Calculated properties

When an m-HfO₂ (1̄11) slab in vacuum (P21/c, 6 cation layers) (adsorbate-free, 2 Al substituted for Hf and 1 O removed per 44 Å² cell, Al at surface cation sites) is calculated with r2SCAN on r2SCAN+rVV10 geometries (remark: not checked against measurements), the solution energy (taking up corundum and giving off monoclinic HfO2) is 0.830 eV per Al and the change on doping in the vacuum-level step (face near the dopants minus far face) is 0.18 eV.